DFT results

With PET-OMat-S (machine-learned potential), we obtain for the (110) surface of Na4GaI5 (C2/m) (8.6 Å film) an E_surf of 0.18 J/m^2. Calculations on the (101̄0) face of LaMgPd₂ (No. 166) (7.8 Å film) with SevenNet-0 (machine-learned potential) yield an E_surf of 0.88 J/m^2. Calculations on the (0001) face of Fe₆Ge₄Zr (No. 166) (6.6 Å film) with r²SCAN+rVV10 (remark: not the ground state) yield an E_surf of 1.78 J/m^2. Calculations on the (110) face of CoFe₂Ni₂Pt (No. 99) (7.3 Å film) with DFT (PBEsol) yield an E_surf of 2.49 J/m^2. Calculations on the (110) face of Mo₃Ti₅ (No. 123) (6.7 Å film) with DFT-LDA (remark: doubtful: it includes the strain energy of another functional's geometry) yield an E_surf of 2.42 J/m^2. With DFT (PBEsol), we obtain for the (010) face of In₂O₈SnTe (No. 65) (7.0 Å film) an E_surf of 0.47 J/m^2. With DFT-LDA, we obtain for the (100) surface of SrAgAl2Si (Imm2) (4.2 Å film) (remark: doubtful: it includes the strain energy of another functional's geometry) an E_surf of 1.11 J/m^2. With r²SCAN+rVV10, we obtain for the (101̄0) face of InMgNi₂ (No. 194) (3.7 Å film) an E_surf of 1.89 J/m^2.